Calculated properties

We ran r2SCAN on tetragonal SiS2 and found that its mass density is 2.28 g/cm³, its energy above the lowest-energy combination of other phases is 22 meV atom⁻¹ and its crystal binding energy relative to isolated atoms is 4.26 eV per atom. When SiS2 (Ibam) is measured, the cohesive energy is 4.21 eV per atom (heats of formation). When SiS2 (orthorhombic, Ibam) is measured, the density is 2.02 g/cm³.
We ran r2SCAN on TiTaNb2 in Fm-3m and found that its mass density is 9.65 g/cm³, its energy above the lowest-energy combination of other phases is 51 meV atom⁻¹, its crystal binding energy relative to isolated atoms is 6.33 eV per atom and its density of states at the Fermi energy is 1.46 per eV per atom.
We ran r²SCAN+rVV10 on Ga3Mo4Se11 in P321 and found that its mass density is 5.97 g/cm³, its energy above the lowest-energy combination of other phases is 9 meV atom⁻¹ and its crystal binding energy relative to isolated atoms is 4.21 eV per atom.
When CsRbLa2Si2O8 in P21 is calculated with r2SCAN, the mass density is 5.37 g/cm³, the energy above the lowest-energy combination of other phases is 37 meV atom⁻¹ and the crystal binding energy relative to isolated atoms is 6.06 eV per atom.
We ran r²SCAN+U on V2O5 in P21/c and found that its mass density is 3.22 g/cm³ and its energy above the lowest-energy combination of other phases is 15 meV atom⁻¹. Experiment gives V2O5 (rhombic, Pmmn) a density of 3.357 g/cm³ (291 K).
When SmBiTe in P4/nmm is calculated with r2SCAN, the mass density is 8.72 g/cm³, the energy above the lowest-energy combination of other phases is -46 meV atom⁻¹ and the density of states at the Fermi energy is 0.14 per eV per atom.
We ran r2SCAN on LiCu2Al4 in R-3m and found that its mass density is 4.02 g/cm³, its energy above the lowest-energy combination of other phases is -13 meV atom⁻¹ and its density of states at the Fermi energy is 0.19 per eV per atom.
When BeMnO3 in R-3c is calculated with r2SCAN, the mass density is 4.52 g/cm³, the energy above the lowest-energy combination of other phases is 135 meV atom⁻¹ and the crystal binding energy relative to isolated atoms is 5.37 eV per atom.
When Gd2Si3O9 in P6_3/mcm is calculated with r2SCAN, the mass density is 4.70 g/cm³, the energy above the lowest-energy combination of other phases is 39 meV atom⁻¹ and the crystal binding energy relative to isolated atoms is 6.72 eV per atom.
We ran r2SCAN on YNiBi in P6_3mc and found that its mass density is 8.88 g/cm³, its energy above the lowest-energy combination of other phases is 38 meV atom⁻¹ and its crystal binding energy relative to isolated atoms is 4.40 eV per atom.
We ran r2SCAN on CaGa2O4 in P2_1/m and found that its mass density is 4.90 g/cm³ and its crystal binding energy relative to isolated atoms is 5.14 eV per atom.
When Hf4InGaC2 in R3m is calculated with r2SCAN, the mass density is 11.32 g/cm³, the energy above the lowest-energy combination of other phases is 105 meV atom⁻¹, the crystal binding energy relative to isolated atoms is 6.49 eV per atom and the density of states at the Fermi energy is 0.43 per eV per atom.
When Zr6InSb in Pm-3 is calculated with r2SCAN, the mass density is 7.28 g/cm³, the energy above the lowest-energy combination of other phases is 58 meV atom⁻¹, the crystal binding energy relative to isolated atoms is 5.27 eV per atom and the density of states at the Fermi energy is 0.94 per eV per atom.
When Y2Pt3Cu in R-3m is calculated with r2SCAN, the mass density is 12.68 g/cm³, the energy above the lowest-energy combination of other phases is 37 meV atom⁻¹, the crystal binding energy relative to isolated atoms is 5.88 eV per atom and the density of states at the Fermi energy is 0.53 per eV per atom.
We ran r2SCAN on Zn4GaAl in P-6m2 and found that its mass density is 6.39 g/cm³, its energy above the lowest-energy combination of other phases is 90 meV atom⁻¹, its crystal binding energy relative to isolated atoms is 1.96 eV per atom and its density of states at the Fermi energy is 0.35 per eV per atom.
We ran r²SCAN+rVV10 on Zn3BeSe4 in I-42m and found that its mass density is 5.16 g/cm³, its energy above the lowest-energy combination of other phases is 9 meV atom⁻¹ and its crystal binding energy relative to isolated atoms is 3.32 eV per atom.
We ran r2SCAN on CuPdAl2O4 in R-3m and found that its mass density is 5.90 g/cm³, its energy above the lowest-energy combination of other phases is 5 meV atom⁻¹, its crystal binding energy relative to isolated atoms is 5.57 eV per atom and its density of states at the Fermi energy is 0.06 per eV per atom.
When NiMn(CO3)2 in R-3 is calculated with r²SCAN+U, the mass density is 4.02 g/cm³ and the energy above the lowest-energy combination of other phases is 1 meV atom⁻¹.
When GeSiTe in Cmcm is calculated with r²SCAN+D4, the mass density is 4.69 g/cm³, the energy above the lowest-energy combination of other phases is 54 meV atom⁻¹ and the density of states at the Fermi energy is 0.05 per eV per atom.
We ran r²SCAN+rVV10 on AlSiSe in R-3m and found that its mass density is 3.17 g/cm³, its energy above the lowest-energy combination of other phases is -17 meV atom⁻¹ and its crystal binding energy relative to isolated atoms is 4.32 eV per atom.
When TiCuGa in F-43m is calculated with r2SCAN, the mass density is 6.40 g/cm³ and the crystal binding energy relative to isolated atoms is 4.09 eV per atom.
We ran r2SCAN on CaTc2Ge2 in C2/m (spin-unpolarized) and found that its mass density is 6.93 g/cm³, its crystal binding energy relative to isolated atoms is 4.82 eV per atom and its density of states at the Fermi energy is 0.576 per eV per atom.
When Pd5BH4 in R-3m is calculated with r2SCAN, the mass density is 9.26 g/cm³, the energy above the lowest-energy combination of other phases is 48 meV atom⁻¹, the crystal binding energy relative to isolated atoms is 3.71 eV per atom and the density of states at the Fermi energy is 0.23 per eV per atom.
We ran r2SCAN on Ag2ZnTiSe4 in I-42m and found that its mass density is 5.34 g/cm³, its energy above the lowest-energy combination of other phases is 76 meV atom⁻¹ and its crystal binding energy relative to isolated atoms is 3.42 eV per atom.
When zinc-blende BeTe is calculated with r²SCAN+rVV10, the mass density is 5.06 g/cm³, the energy above the lowest-energy combination of other phases is -461 meV atom⁻¹ and the crystal binding energy relative to isolated atoms is 3.66 eV per atom. As measured, it has a density of 5.09 g/cm³ (zincblende, calculated (X-ray) density) and a cohesive energy of 3.43 eV per atom (heats of formation).
We ran r2SCAN on HgGa2O4 in Pnma and found that its mass density is 8.10 g/cm³, its energy above the lowest-energy combination of other phases is 31 meV atom⁻¹ and its crystal binding energy relative to isolated atoms is 4.08 eV per atom.
When Bi2SnTe4 in R-3m is calculated with r²SCAN+rVV10, the mass density is 7.33 g/cm³, the energy above the lowest-energy combination of other phases is -4 meV atom⁻¹ and the crystal binding energy relative to isolated atoms is 2.93 eV per atom. Measurements on it find a density of 7.49 g/cm³ (trigonal, calculated from lattice parameters).
When α-Ti3SiC2 is calculated with r2SCAN, the mass density is 4.51 g/cm³, the energy above the lowest-energy combination of other phases is -9 meV atom⁻¹, the crystal binding energy relative to isolated atoms is 6.59 eV per atom and the density of states at the Fermi energy is 0.36 per eV per atom. In experiments on it, the density is 4.5 g/cm³ (polycrystal, 298 K).
We ran r2SCAN on Ti5C4H in P3m1 and found that its mass density is 4.69 g/cm³, its energy above the lowest-energy combination of other phases is 38 meV atom⁻¹, its crystal binding energy relative to isolated atoms is 6.55 eV per atom and its density of states at the Fermi energy is 0.28 per eV per atom.
When Y2ThRu2 in C2/c is calculated with r2SCAN, the mass density is 8.59 g/cm³, the energy above the lowest-energy combination of other phases is 1 meV atom⁻¹, the crystal binding energy relative to isolated atoms is 5.77 eV per atom and the density of states at the Fermi energy is 0.34 per eV per atom.
When NbVO5 in Pnma is calculated with r²SCAN+U, the mass density is 3.59 g/cm³ and the energy above the lowest-energy combination of other phases is 23 meV atom⁻¹.
We ran r²SCAN+U on TiNbO4 in C2/c and found that its mass density is 5.38 g/cm³.